Relaxed structures from a DFT study of Pt on In's site in In3AlAs4 (P-43m)

They can include metastable forms and reference structures, such as a clean host or a free molecule. Learned potentials proposed many of the starting structures, and made any amorphous part.

A periodic cell (Al6As24In17Pt, charge +3), relaxed in HSE06:
48
Lattice="-5.9727 -5.9727 5.9727 -5.9727 5.9727 5.9727 -5.9727 0 -11.9455" pbc="T T T"
As -7.29 1.558 -7.506
In -8.96 -2.923 -5.992
Al -11.856 0.005 -5.981
Al -5.879 0.029 -5.984
In -8.954 3.05 -5.955
As -7.381 -1.398 -4.587
As -10.484 1.436 -4.541
As -4.55 1.467 -4.511
As -10.643 -4.401 -4.427
As -13.23 -1.561 -4.444
Pt -11.951 -2.975 -2.977
In -8.943 -0.017 -3.032
In -2.986 -0.011 -2.99
In -11.94 2.995 -2.987
In -14.936 -0.019 -2.937
In -5.994 2.986 -2.938
As -10.661 -1.556 -1.525
As -16.51 -1.392 -1.378
As -4.54 -1.436 -1.446
As -13.399 1.444 -1.429
As -7.438 1.394 -1.423
As -10.507 4.523 -1.421
In -8.936 -3.056 -0.001
Al -12.033 0.008 0.009
Al -5.977 -0.018 -0.016
Al -0.098 0.03 0.012
In -8.941 2.972 0.024
As -7.423 -1.436 1.399
As -10.504 1.382 1.397
As -4.584 1.434 1.443
As -7.397 4.535 1.449
As -13.403 -1.399 1.478
In -5.94 -2.993 2.93
In -2.955 0.029 2.909
In -11.917 2.986 2.942
In -8.954 -0.025 2.985
In -5.991 2.988 3.028
In -14.96 0.036 3.066
As -7.393 -4.504 4.507
As -4.516 -1.405 4.499
As -13.326 1.437 4.53
As -10.491 -1.432 4.571
As -7.399 1.381 4.572
In -8.969 2.968 5.942
In -8.978 -3.056 5.968
Al -11.939 -0.019 5.99
As -10.468 1.388 7.391
As -7.409 4.519 7.396

A periodic cell (Al6As24In17Pt, charge +2, net moment 1 μB), relaxed in HSE06:
48
Lattice="-5.9727 -5.9727 5.9727 -5.9727 5.9727 5.9727 -5.9727 0 -11.9455" pbc="T T T"
In -8.867 0.092 -9.025
As -7.278 1.613 -7.445
In -8.949 -2.937 -6.032
Al -11.853 -0.012 -5.998
Al -5.912 0.046 -5.958
In -8.966 3.039 -5.928
As -7.409 -1.403 -4.581
As -10.657 -4.378 -4.533
As -13.2 -1.595 -4.502
As -10.499 1.423 -4.531
As -4.558 1.467 -4.491
Pt -11.917 -2.993 -2.985
In -14.876 -0.076 -2.98
In -9.007 -0.072 -3
In -2.988 -0.017 -2.997
In -11.944 3.002 -2.991
In -6.024 2.994 -2.937
As -10.704 -1.563 -1.45
As -16.486 -1.413 -1.41
As -4.54 -1.439 -1.439
As -13.387 1.427 -1.447
As -7.463 1.379 -1.433
As -10.53 4.554 -1.422
In -8.957 -3.03 0.023
Al -12.035 0.009 0.039
Al -5.976 -0.01 -0.017
In -8.96 2.982 0.001
As -7.415 -1.425 1.41
As -10.517 1.407 1.409
As -4.556 1.44 1.421
As -7.402 4.527 1.435
As -13.44 -1.377 1.504
In -5.918 -2.98 2.925
In -8.959 -0.006 2.986
In -15.023 0.096 3.035
In -11.94 2.993 2.96
In -5.977 2.979 3.004
As -7.387 -4.509 4.475
As -4.477 -1.378 4.466
As -13.363 1.447 4.54
As -10.505 -1.427 4.557
As -7.392 1.392 4.571
Al -6.035 -5.944 5.929
In -8.958 -3.038 5.937
Al -11.946 -0.008 5.983
In -8.959 2.976 5.96
As -10.452 1.375 7.4
As -7.388 4.548 7.382

A periodic cell (Al6As24In17Pt, charge +1), relaxed in HSE06:
48
Lattice="-5.9727 -5.9727 5.9727 -5.9727 5.9727 5.9727 -5.9727 0 -11.9455" pbc="T T T"
In -8.809 0.144 -8.998
As -7.256 1.661 -7.387
In -8.939 -2.958 -6.065
Al -11.851 -0.039 -6.002
Al -5.945 0.057 -5.93
In -8.969 3.019 -5.894
As -10.667 -4.37 -4.623
As -7.436 -1.413 -4.567
As -13.344 4.568 -4.567
As -13.161 -1.639 -4.533
As -10.511 1.405 -4.516
As -4.562 1.457 -4.469
Pt -11.866 -3.033 -2.988
In -5.987 -2.979 -2.995
In -14.815 -0.135 -3.004
In -9.072 -0.132 -2.959
In -2.99 -0.03 -2.995
In -11.943 3.002 -2.989
In -6.04 2.993 -2.928
As -13.365 1.404 -1.453
As -10.745 -1.582 -1.381
As -16.46 -1.441 -1.427
As -4.54 -1.449 -1.425
As -7.482 1.358 -1.44
As -10.547 4.574 -1.412
In -8.981 -3.009 0.046
Al -5.975 -0.008 -0.008
In -8.97 2.984 -0.014
Al -12.031 -0.003 0.075
As -7.406 -1.423 1.429
As -10.522 1.423 1.425
As -4.53 1.437 1.413
As -7.401 4.515 1.431
As -13.47 -1.364 1.539
In -5.901 -2.978 2.93
In -8.959 0.004 2.995
In -15.078 0.143 3.013
In -5.963 2.963 2.995
As -4.443 -1.362 4.443
As -7.385 -4.523 4.457
As -10.511 -1.428 4.557
As -7.385 1.393 4.58
As -13.394 1.451 4.554
Al -6.001 -5.953 5.888
In -8.933 -3.027 5.929
Al -11.949 -0.003 5.984
In -8.951 2.976 5.986
As -10.435 1.354 7.418

A periodic cell (Al6As24In17Pt, net moment 1 μB), relaxed in HSE06:
48
Lattice="-5.9727 -5.9727 5.9727 -5.9727 5.9727 5.9727 -5.9727 0 -11.9455" pbc="T T T"
In -8.818 0.058 -8.975
As -7.179 1.545 -7.499
In -9.049 -3 -5.964
Al -11.862 -0.005 -5.973
In -8.841 2.967 -5.989
Al -5.98 0 -5.942
As -10.72 -4.535 -4.564
As -10.461 1.448 -4.55
As -7.474 -1.43 -4.537
As -4.572 1.432 -4.5
As -13.114 -1.552 -4.447
Pt -11.738 -2.993 -2.978
In -6.016 -2.969 -2.964
In -14.808 -0.086 -3
In -2.99 -0.01 -2.989
In -11.939 2.978 -2.985
In -9.059 -0.064 -2.933
In -5.996 2.985 -2.923
As -16.413 -1.486 -1.454
As -10.763 -1.434 -1.389
As -4.546 -1.436 -1.42
As -13.398 1.449 -1.4
As -7.439 1.382 -1.407
As -10.537 4.525 -1.387
In -9.049 -2.97 -0.011
Al -5.962 -0.008 0.016
In -8.954 2.974 0.023
Al -12.005 0.07 0.104
As -7.419 -1.441 1.417
As -4.49 1.417 1.42
As -7.387 4.523 1.448
As -13.407 -1.393 1.515
As -10.513 1.452 1.49
In -5.928 -2.99 2.951
In -15.058 0.048 2.996
In -8.953 -0.018 3.012
In -5.934 2.946 2.981
As -7.37 -4.554 4.501
As -4.487 -1.383 4.481
As -10.481 -1.45 4.6
As -13.428 1.437 4.556
As -7.378 1.398 4.565
Al -5.964 5.896 5.882
In -8.842 -2.994 6.019
Al -11.955 -0.002 5.981
In -8.969 2.953 5.967
As -10.464 1.365 7.416
As -7.382 4.511 7.364

A periodic cell (Al6As24In17Pt, charge -1), relaxed in HSE06:
48
Lattice="-5.9727 -5.9727 5.9727 -5.9727 5.9727 5.9727 -5.9727 0 -11.9455" pbc="T T T"
In -8.785 0.042 -8.939
As -7.127 1.449 -7.423
Al -11.87 0.063 -6.027
In -8.786 2.943 -6.005
In -9.111 -3.029 -5.924
Al -6.012 -0.077 -5.875
As -10.449 1.466 -4.565
As -10.768 -4.526 -4.504
As -13.061 -1.455 -4.517
As -7.511 -1.481 -4.484
As -4.576 1.414 -4.494
Pt -11.932 -2.994 -2.979
In -14.769 -0.069 -3.037
In -2.978 0 -2.978
In -11.934 2.969 -2.977
In -6.032 -2.999 -2.938
In -9.097 -0.068 -2.913
In -5.985 2.993 -2.924
As -16.361 -1.479 -1.467
As -10.811 -1.456 -1.438
As -4.549 -1.437 -1.424
As -7.429 1.38 -1.412
As -13.416 1.467 -1.385
As -10.533 4.51 -1.366
In -9.108 -2.955 -0.045
Al -5.946 0.005 0.023
In -8.941 2.963 0.028
Al -12 0.06 0.079
As -7.428 -1.448 1.395
As -4.44 1.421 1.423
As -7.379 4.535 1.443
As -13.402 -1.386 1.517
As -10.52 1.45 1.488
In -5.932 -2.983 2.943
In -15.085 0.042 2.985
In -8.946 -0.016 2.998
In -5.89 2.977 2.955
As -7.346 -4.561 4.509
As -4.496 -1.385 4.479
As -7.372 1.451 4.505
As -10.469 -1.445 4.6
As -13.456 1.422 4.57
Al -5.917 5.892 5.896
In -8.786 -2.958 6.033
Al -11.953 0.004 5.973
In -8.96 2.961 5.959
As -10.466 1.378 7.404
As -7.368 4.505 7.359

A periodic cell (Al6As24In17Pt, charge -2, net moment 1 μB), relaxed in HSE06:
48
Lattice="-5.9727 -5.9727 5.9727 -5.9727 5.9727 5.9727 -5.9727 0 -11.9455" pbc="T T T"
In -8.827 0.029 -8.901
As -7.183 1.474 -7.455
As -10.484 -1.407 -7.421
Al -11.923 0.021 -5.982
In -8.826 2.914 -6.015
In -9.071 -3.056 -5.915
Al -6.032 -0.045 -5.919
As -10.472 1.444 -4.553
As -13.344 4.524 -4.563
As -10.709 -4.503 -4.474
As -13.14 -1.486 -4.487
As -7.486 -1.468 -4.495
As -4.559 1.409 -4.52
Pt -11.931 -2.992 -2.981
In -14.801 -0.06 -3.047
In -2.976 0.003 -2.977
In -11.934 2.962 -2.976
In -5.975 2.992 -2.961
In -6.025 -2.992 -2.946
In -9.069 -0.063 -2.907
As -16.383 -1.468 -1.458
As -10.733 -1.487 -1.468
As -4.545 -1.434 -1.417
As -13.395 1.445 -1.397
As -7.407 1.402 -1.418
As -10.529 4.527 -1.387
In -9.072 -2.937 -0.045
Al -17.839 -0.05 -0.032
Al -11.95 0.019 0.033
Al -5.948 0.013 0.029
In -8.949 2.971 0.013
As -7.412 -1.442 1.416
As -4.45 1.418 1.431
As -7.381 4.536 1.437
As -13.387 -1.412 1.47
As -10.521 1.45 1.476
In -15.042 0.028 2.948
In -5.945 -2.981 2.981
In -8.948 -0.003 2.997
In -5.898 2.981 2.963
As -7.361 -4.567 4.538
As -7.374 1.451 4.516
As -10.486 -1.44 4.58
As -13.445 1.419 4.561
In -8.823 -2.94 6.032
Al -11.952 0.013 5.966
In -8.95 2.971 5.976
As -10.49 1.402 7.41

A periodic cell (Al6As24In17Pt, charge -3), relaxed in HSE06:
48
Lattice="-5.9727 -5.9727 5.9727 -5.9727 5.9727 5.9727 -5.9727 0 -11.9455" pbc="T T T"
In -8.872 0.022 -8.851
As -7.207 1.517 -7.519
As -10.496 -1.435 -7.365
Al -6.042 -0.007 -5.98
In -8.86 2.873 -6.038
In -9.033 -3.09 -5.893
Al -11.965 -0.024 -5.931
As -13.22 -1.518 -4.455
As -7.453 -1.45 -4.52
As -10.491 1.42 -4.542
As -4.54 1.402 -4.548
As -13.357 4.541 -4.531
As -10.672 -4.472 -4.426
Pt -11.921 -2.953 -3.001
In -6.012 -2.982 -2.962
In -14.839 -0.057 -3.045
In -2.976 0.002 -2.975
In -11.933 2.955 -2.976
In -9.032 -0.061 -2.906
As -10.657 -1.524 -1.506
As -16.413 -1.455 -1.433
As -4.544 -1.432 -1.408
As -13.375 1.42 -1.409
As -7.381 1.422 -1.426
As -10.514 4.544 -1.419
In -9.029 -2.926 -0.046
Al -17.831 -0.018 0.023
Al -11.903 -0.028 -0.018
Al -5.954 0.019 0.041
In -8.955 2.979 -0.004
As -13.373 -1.445 1.412
As -7.4 -1.437 1.442
As -4.47 1.415 1.449
As -7.384 4.538 1.432
As -10.519 1.446 1.458
In -14.989 0.017 2.9
In -11.935 -2.983 2.972
In -5.962 -2.978 3.024
In -8.95 0.012 3.001
In -5.913 2.989 2.981
As -13.427 1.418 4.545
As -7.378 1.449 4.539
As -7.382 -4.572 4.571
As -10.505 -1.434 4.558
In -8.872 -2.93 6.036
Al -11.949 0.021 5.959
In -8.948 2.979 5.998
As -10.519 1.424 7.423

A periodic cell (Al6As24In17Pt, charge +1, net moment 2 μB), relaxed in HSE06:
48
Lattice="-5.9727 -5.9727 5.9727 -5.9727 5.9727 5.9727 -5.9727 0 -11.9455" pbc="T T T"
In -8.867 0.036 -8.99
As -7.232 1.503 -7.462
In -9.03 -2.973 -5.965
Al -11.872 0.032 -6.002
In -8.884 2.999 -5.983
Al -5.948 -0.016 -5.938
As -10.477 1.454 -4.556
As -10.685 -4.464 -4.474
As -13.174 -1.49 -4.485
As -7.443 -1.433 -4.545
As -4.563 1.442 -4.511
Pt -11.95 -2.982 -2.984
In -5.989 -2.991 -2.991
In -14.868 -0.036 -2.992
In -9.016 -0.038 -2.981
In -2.984 0 -2.988
In -11.942 2.991 -2.986
In -5.992 2.991 -2.94
As -10.719 -1.494 -1.488
As -16.445 -1.429 -1.424
As -4.549 -1.431 -1.441
As -7.436 1.393 -1.423
As -13.409 1.458 -1.415
As -10.522 4.523 -1.398
In -9.023 -2.998 -0.028
Al -12.019 0.031 0.03
Al -5.966 -0.002 -0.002
In -8.947 2.971 0.022
As -7.426 -1.437 1.393
As -10.519 1.413 1.433
As -4.516 1.431 1.428
As -7.392 4.537 1.442
As -13.402 -1.393 1.487
In -5.944 -2.984 2.937
In -15.018 0.037 3.018
In -8.956 -0.018 2.986
In -5.947 2.983 2.99
As -7.376 -4.531 4.51
As -4.515 -1.392 4.49
As -13.395 1.433 4.545
As -7.391 1.414 4.538
As -10.49 -1.433 4.579
In -8.967 2.97 5.945
Al -5.994 5.959 5.942
In -8.89 -2.998 5.995
Al -11.951 -0.003 5.979
As -10.476 1.393 7.392
As -7.392 4.52 7.371

A periodic cell (Al6As24In17Pt, charge -1), relaxed in HSE06:
48
Lattice="-5.9727 -5.9727 5.9727 -5.9727 5.9727 5.9727 -5.9727 0 -11.9455" pbc="T T T"
In -8.867 0.07 -8.95
As -7.24 1.586 -7.535
As -10.477 -1.391 -7.434
As -10.479 4.508 -7.422
In -9.013 -3.014 -5.973
Al -6.011 0.048 -5.996
In -8.893 2.946 -6.005
Al -11.926 -0.048 -5.933
As -10.656 -4.509 -4.564
As -7.457 -1.408 -4.561
As -10.496 1.431 -4.548
As -4.565 1.435 -4.532
As -13.195 -1.588 -4.425
Pt -11.732 -2.992 -2.984
In -6.012 -2.954 -2.987
In -14.842 -0.085 -3.02
In -2.994 0.002 -2.997
In -11.946 2.983 -2.994
In -5.999 2.992 -2.969
In -9.048 -0.062 -2.938
As -10.681 -1.456 -1.406
As -4.549 -1.427 -1.424
As -13.387 1.433 -1.428
As -7.433 1.406 -1.429
As -10.541 4.557 -1.419
In -9.019 -2.951 -0.014
Al -5.977 0.007 0.009
In -8.969 2.994 -0.007
Al -11.972 0.032 0.05
As -7.409 -1.429 1.43
As -4.516 1.425 1.414
As -7.398 4.531 1.435
As -13.411 -1.408 1.465
As -10.522 1.459 1.461
In -5.94 -2.981 2.977
In -8.964 0.002 3
In -15.028 0.055 2.953
In -5.953 2.955 2.986
As -7.397 -4.542 4.516
As -13.422 1.446 4.537
As -10.51 -1.437 4.568
As -7.392 1.402 4.571
Al -5.959 5.941 5.915
In -8.891 -2.963 6.01
Al -11.961 0.014 5.965
In -8.968 2.973 5.979
As -10.489 1.39 7.416
As -7.397 4.542 7.38

A periodic cell (Al6As24In17Pt, net moment 3 μB), relaxed in HSE06:
48
Lattice="-5.9727 -5.9727 5.9727 -5.9727 5.9727 5.9727 -5.9727 0 -11.9455" pbc="T T T"
In -8.922 0.026 -8.956
As -7.307 1.523 -7.496
As -10.501 -1.416 -7.41
In -8.986 -2.993 -5.953
Al -5.958 0.029 -5.998
In -8.926 2.978 -5.994
Al -11.958 -5.943 -5.945
Al -11.924 -0.022 -5.946
As -7.405 -1.411 -4.571
As -13.274 -1.523 -4.455
As -10.497 1.432 -4.547
As -4.543 1.442 -4.537
As -10.612 -4.444 -4.445
Pt -11.946 -2.979 -2.984
In -14.901 -0.033 -2.988
In -8.982 -0.034 -2.986
In -2.986 0 -2.987
In -11.941 2.987 -2.986
In -5.98 2.992 -2.976
As -10.615 -1.521 -1.519
As -16.481 -1.408 -1.4
As -4.546 -1.434 -1.437
As -13.387 1.436 -1.425
As -7.416 1.412 -1.436
As -10.509 4.542 -1.425
In -8.983 -2.986 -0.033
Al -11.963 -0.021 -0.026
Al -5.972 0.002 0.001
In -8.952 2.979 0.004
As -13.388 -1.414 1.439
As -7.413 -1.435 1.412
As -10.515 1.407 1.412
As -4.541 1.432 1.439
As -7.395 4.537 1.44
In -5.96 -2.983 2.974
In -14.965 0.029 2.984
In -8.956 -0.006 2.986
In -11.95 2.987 2.96
In -5.962 2.989 3.013
As -7.398 -4.532 4.536
As -13.371 1.432 4.535
As -10.503 -1.432 4.561
As -7.395 1.406 4.561
In -8.931 -2.986 6.001
Al -11.945 0.002 5.976
In -8.961 2.979 5.966
As -10.496 1.412 7.407
As -7.404 4.539 7.4

A periodic cell (Al6As24In17Pt, charge +3), relaxed in DD-RSH-CAM:
48
Lattice="-5.9727 -5.9727 5.9727 -5.9727 5.9727 5.9727 -5.9727 0 -11.9455" pbc="T T T"
As -7.281 1.559 -7.507
In -8.964 -2.927 -5.987
Al -11.854 0.002 -5.979
Al -5.88 0.032 -5.986
In -8.95 3.045 -5.959
As -7.379 -1.393 -4.593
As -10.484 1.433 -4.544
As -4.553 1.467 -4.514
As -10.653 -4.399 -4.427
As -13.22 -1.562 -4.447
Pt -11.951 -2.973 -2.977
In -8.949 -0.025 -3.028
In -2.986 -0.009 -2.99
In -11.94 2.993 -2.988
In -14.93 -0.027 -2.941
In -5.996 2.987 -2.936
As -10.67 -1.557 -1.523
As -16.512 -1.387 -1.372
As -4.543 -1.433 -1.444
As -13.399 1.441 -1.426
As -7.438 1.388 -1.421
As -10.509 4.527 -1.42
In -8.94 -3.053 -0.007
Al -12.034 0.005 0.007
Al -5.977 -0.017 -0.016
Al -0.098 0.034 0.015
In -8.941 2.972 0.023
As -7.421 -1.434 1.394
As -10.508 1.377 1.392
As -4.588 1.432 1.441
As -7.394 4.538 1.447
As -13.403 -1.395 1.477
In -5.938 -2.993 2.928
In -2.951 0.035 2.913
In -11.918 2.987 2.939
In -8.954 -0.025 2.985
In -5.989 2.989 3.031
In -14.965 0.042 3.062
As -7.389 -4.504 4.51
As -4.517 -1.402 4.501
As -13.322 1.435 4.532
As -10.493 -1.43 4.575
As -7.395 1.376 4.577
In -8.969 2.968 5.943
In -8.974 -3.052 5.974
Al -11.94 -0.018 5.99
As -10.468 1.382 7.389
As -7.407 4.522 7.394

A periodic cell (Al6As24In17Pt, charge +2, net moment 1 μB), relaxed in DD-RSH-CAM:
48
Lattice="-5.9727 -5.9727 5.9727 -5.9727 5.9727 5.9727 -5.9727 0 -11.9455" pbc="T T T"
In -8.862 0.098 -9.021
As -7.269 1.617 -7.444
In -8.952 -2.941 -6.031
Al -11.851 -0.015 -5.996
Al -5.913 0.049 -5.961
In -8.964 3.036 -5.929
As -7.407 -1.398 -4.586
As -10.667 -4.376 -4.536
As -13.189 -1.598 -4.503
As -10.5 1.419 -4.533
As -4.561 1.467 -4.494
Pt -11.916 -2.992 -2.984
In -14.87 -0.084 -2.983
In -9.013 -0.081 -2.996
In -2.988 -0.016 -2.997
In -11.944 3.001 -2.991
In -6.026 2.995 -2.936
As -10.716 -1.564 -1.447
As -16.488 -1.41 -1.406
As -4.543 -1.437 -1.436
As -13.385 1.423 -1.446
As -7.463 1.372 -1.432
As -10.532 4.558 -1.42
In -8.961 -3.027 0.018
Al -12.037 0.008 0.038
Al -5.976 -0.009 -0.017
In -8.96 2.982 -0.001
As -7.413 -1.422 1.406
As -10.52 1.403 1.404
As -4.56 1.437 1.419
As -7.398 4.529 1.432
As -13.44 -1.373 1.503
In -5.916 -2.979 2.923
In -8.959 -0.006 2.986
In -15.028 0.103 3.031
In -11.942 2.994 2.958
In -5.976 2.978 3.006
As -7.384 -4.51 4.477
As -4.477 -1.374 4.466
As -13.36 1.444 4.541
As -10.507 -1.425 4.562
As -7.389 1.387 4.576
Al -6.034 -5.942 5.93
In -8.955 -3.036 5.942
Al -11.946 -0.007 5.983
In -8.959 2.976 5.962
As -10.452 1.369 7.398
As -7.385 4.552 7.38

A periodic cell (Al6As24In17Pt, charge +1), relaxed in DD-RSH-CAM:
48
Lattice="-5.9727 -5.9727 5.9727 -5.9727 5.9727 5.9727 -5.9727 0 -11.9455" pbc="T T T"
In -8.803 0.152 -8.995
As -7.247 1.667 -7.384
In -8.939 -2.961 -6.066
Al -11.849 -0.042 -6
Al -5.946 0.06 -5.932
In -8.969 3.017 -5.893
As -10.677 -4.366 -4.63
As -7.434 -1.409 -4.572
As -13.341 4.572 -4.569
As -13.147 -1.645 -4.533
As -10.513 1.4 -4.516
As -4.565 1.456 -4.471
Pt -11.863 -3.034 -2.987
In -5.988 -2.979 -2.997
In -14.809 -0.143 -3.007
In -9.078 -0.141 -2.957
In -2.99 -0.03 -2.995
In -11.943 3.002 -2.989
In -6.042 2.994 -2.927
As -13.362 1.399 -1.452
As -10.759 -1.584 -1.376
As -16.461 -1.438 -1.424
As -4.543 -1.447 -1.422
As -7.482 1.35 -1.44
As -10.55 4.579 -1.411
In -8.983 -3.006 0.043
Al -5.975 -0.008 -0.009
In -8.969 2.984 -0.018
Al -12.033 -0.004 0.077
As -7.403 -1.421 1.426
As -10.524 1.42 1.42
As -4.533 1.434 1.411
As -7.398 4.516 1.428
As -13.471 -1.359 1.541
In -5.899 -2.978 2.929
In -8.959 0.005 2.995
In -15.085 0.152 3.009
In -5.963 2.962 2.997
As -4.442 -1.357 4.442
As -7.382 -4.523 4.458
As -10.514 -1.426 4.561
As -13.392 1.449 4.556
As -7.382 1.389 4.587
Al -6.001 -5.953 5.886
In -8.931 -3.025 5.932
Al -11.949 -0.002 5.984
In -8.951 2.976 5.988
As -10.435 1.347 7.418

A periodic cell (Al6As24In17Pt, net moment 1 μB), relaxed in DD-RSH-CAM:
48
Lattice="-5.9727 -5.9727 5.9727 -5.9727 5.9727 5.9727 -5.9727 0 -11.9455" pbc="T T T"
In -8.818 0.063 -8.97
As -10.458 -1.384 -7.458
As -7.163 1.551 -7.506
In -9.055 -3.005 -5.952
Al -11.86 -0.008 -5.967
In -8.835 2.967 -5.999
Al -5.979 0.003 -5.949
As -10.741 -4.543 -4.572
As -10.455 1.448 -4.554
As -7.473 -1.423 -4.54
As -4.573 1.434 -4.506
As -13.096 -1.56 -4.44
Pt -11.714 -2.992 -2.975
In -6.022 -2.967 -2.962
In -14.801 -0.089 -3.002
In -2.99 -0.007 -2.989
In -11.937 2.974 -2.985
In -9.066 -0.071 -2.93
In -5.995 2.987 -2.923
As -16.412 -1.485 -1.459
As -10.783 -1.424 -1.38
As -4.546 -1.437 -1.42
As -7.438 1.377 -1.413
As -13.402 1.452 -1.397
As -10.534 4.529 -1.392
In -9.059 -2.964 -0.023
Al -5.963 -0.009 0.014
In -8.954 2.972 0.02
Al -12.011 0.082 0.111
As -7.42 -1.445 1.411
As -4.491 1.413 1.419
As -7.387 4.523 1.448
As -13.408 -1.393 1.511
As -10.513 1.457 1.495
In -5.927 -2.987 2.951
In -8.952 -0.022 3.011
In -15.061 0.056 2.987
In -5.935 2.944 2.981
As -7.37 -4.551 4.504
As -10.479 -1.452 4.606
As -13.431 1.433 4.558
As -7.374 1.393 4.567
Al -5.971 5.888 5.877
In -8.837 -2.992 6.029
Al -11.955 -0.003 5.981
In -8.967 2.951 5.969
As -10.463 1.36 7.418
As -7.384 4.512 7.369

A periodic cell (Al6As24In17Pt, charge -1), relaxed in DD-RSH-CAM:
48
Lattice="-5.9727 -5.9727 5.9727 -5.9727 5.9727 5.9727 -5.9727 0 -11.9455" pbc="T T T"
In -8.781 0.049 -8.929
As -7.109 1.446 -7.418
Al -11.869 0.067 -6.033
In -8.781 2.937 -6.011
In -9.115 -3.036 -5.917
Al -6.009 -0.082 -5.872
As -10.448 1.465 -4.566
As -10.786 -4.527 -4.507
As -7.513 -1.481 -4.483
As -13.045 -1.45 -4.523
As -4.576 1.416 -4.499
Pt -11.935 -2.991 -2.978
In -14.763 -0.075 -3.042
In -2.976 0.005 -2.978
In -11.933 2.967 -2.977
In -6.033 -2.998 -2.935
In -9.105 -0.075 -2.91
In -5.988 2.992 -2.926
As -16.358 -1.481 -1.469
As -10.829 -1.451 -1.432
As -4.546 -1.435 -1.423
As -7.428 1.373 -1.416
As -13.418 1.465 -1.385
As -10.531 4.515 -1.37
In -9.114 -2.947 -0.052
Al -5.945 0.004 0.024
In -8.941 2.961 0.023
Al -12.002 0.066 0.084
As -7.426 -1.452 1.39
As -4.435 1.419 1.42
As -7.381 4.534 1.442
As -13.404 -1.387 1.513
As -10.519 1.452 1.491
In -5.931 -2.982 2.945
In -15.088 0.05 2.975
In -8.947 -0.022 2.997
In -5.889 2.976 2.952
As -7.346 -4.558 4.517
As -4.494 -1.387 4.484
As -7.374 1.454 4.501
As -10.471 -1.447 4.603
As -13.459 1.42 4.572
Al -5.916 5.889 5.894
In -8.782 -2.949 6.039
Al -11.955 0.004 5.973
In -8.958 2.962 5.965
As -10.467 1.372 7.407
As -7.367 4.512 7.363

A periodic cell (Al6As24In17Pt, charge -2, net moment 1 μB), relaxed in DD-RSH-CAM with forces of up to 0.10 eV/Å left:
48
Lattice="-5.9727 -5.9727 5.9727 -5.9727 5.9727 5.9727 -5.9727 0 -11.9455" pbc="T T T"
In -8.827 0.029 -8.901
As -7.183 1.474 -7.455
As -10.484 -1.407 -7.421
Al -11.923 0.021 -5.982
In -8.826 2.914 -6.015
In -9.071 -3.056 -5.915
Al -6.032 -0.045 -5.919
As -10.472 1.444 -4.553
As -13.344 4.524 -4.563
As -10.709 -4.503 -4.474
As -13.14 -1.486 -4.487
As -7.486 -1.468 -4.495
As -4.559 1.409 -4.52
Pt -11.931 -2.992 -2.981
In -14.801 -0.06 -3.047
In -2.976 0.003 -2.977
In -11.934 2.962 -2.976
In -5.975 2.992 -2.961
In -6.025 -2.992 -2.946
In -9.069 -0.063 -2.907
As -16.383 -1.468 -1.458
As -10.733 -1.487 -1.468
As -4.545 -1.434 -1.417
As -13.395 1.445 -1.397
As -7.407 1.402 -1.418
As -10.529 4.527 -1.387
In -9.072 -2.937 -0.045
Al -17.839 -0.05 -0.032
Al -11.95 0.019 0.033
Al -5.948 0.013 0.029
In -8.949 2.971 0.013
As -7.412 -1.442 1.416
As -4.45 1.418 1.431
As -7.381 4.536 1.437
As -13.387 -1.412 1.47
As -10.521 1.45 1.476
In -15.042 0.028 2.948
In -5.945 -2.981 2.981
In -8.948 -0.003 2.997
In -5.898 2.981 2.963
As -7.361 -4.567 4.538
As -7.374 1.451 4.516
As -10.486 -1.44 4.58
As -13.445 1.419 4.561
In -8.823 -2.94 6.032
Al -11.952 0.013 5.966
In -8.95 2.971 5.976
As -10.49 1.402 7.41

A periodic cell (Al6As24In17Pt, charge -3), relaxed in DD-RSH-CAM:
48
Lattice="-5.9727 -5.9727 5.9727 -5.9727 5.9727 5.9727 -5.9727 0 -11.9455" pbc="T T T"
In -8.872 0.022 -8.851
As -7.207 1.517 -7.519
As -10.496 -1.435 -7.365
Al -6.042 -0.007 -5.98
In -8.86 2.873 -6.038
In -9.033 -3.09 -5.893
Al -11.965 -0.024 -5.931
As -13.22 -1.518 -4.455
As -7.453 -1.45 -4.52
As -10.491 1.42 -4.542
As -4.54 1.402 -4.548
As -13.357 4.541 -4.531
As -10.672 -4.472 -4.426
Pt -11.921 -2.953 -3.001
In -6.012 -2.982 -2.962
In -14.839 -0.057 -3.045
In -2.976 0.002 -2.975
In -11.933 2.955 -2.976
In -9.032 -0.061 -2.906
As -10.657 -1.524 -1.506
As -16.413 -1.455 -1.433
As -4.544 -1.432 -1.408
As -13.375 1.42 -1.409
As -7.381 1.422 -1.426
As -10.514 4.544 -1.419
In -9.029 -2.926 -0.046
Al -17.831 -0.018 0.023
Al -11.903 -0.028 -0.018
Al -5.954 0.019 0.041
In -8.955 2.979 -0.004
As -13.373 -1.445 1.412
As -7.4 -1.437 1.442
As -4.47 1.415 1.449
As -7.384 4.538 1.432
As -10.519 1.446 1.458
In -14.989 0.017 2.9
In -11.935 -2.983 2.972
In -5.962 -2.978 3.024
In -8.95 0.012 3.001
In -5.913 2.989 2.981
As -13.427 1.418 4.545
As -7.378 1.449 4.539
As -7.382 -4.572 4.571
As -10.505 -1.434 4.558
In -8.872 -2.93 6.036
Al -11.949 0.021 5.959
In -8.948 2.979 5.998
As -10.519 1.424 7.423
